Computed values

Zr2HfC3 (P3m1), +1.6% isotropic strain within the (0001) plane by r2SCAN -> total energy per atom referenced to zero strain 6.130 meV atom⁻¹, avg. in-plane stress (+ = tension) 3.703 GPa
Al3AsSb2 (P3m1), -1.6% isotropic strain within the (0001) plane by r2SCAN -> total energy per atom referenced to zero strain 6.010 meV atom⁻¹, avg. in-plane stress (+ = tension) -2.254 GPa